DFT results

Compound, Space group, Method, Minimum in-plane me* (r2SCAN) [m0], Ratio of maximum to minimum in-plane electron effective mass in r2SCAN
HfSe2S, #11, "derived from a calculation of effective masses (r2SCAN on HSE06+D3's structure, without spin-orbit coupling)", 0.10, 62.3
Hf5Se2S13, P21/m, "derived from a calculation of effective masses (r2SCAN on HSE06+D3's structure, without spin-orbit coupling)", 0.15, 6.9
LaHgI5, Cm, "derived from a calculation of effective masses (r2SCAN on HSE06+D3's structure, without spin-orbit coupling)", 0.45, 43.9